{"formula": "Si3H", "case": "sheet, -1% biaxial strain in its plane", "xc": "DFT (LDA)", "thickness between the outermost atoms [Å]": 10.07, "shortest center-to-vertex distance in the H coordination polyhedron [Å]": 1.507, "longest H–X distance (X = first-shell neighbor) [Å]": 1.507}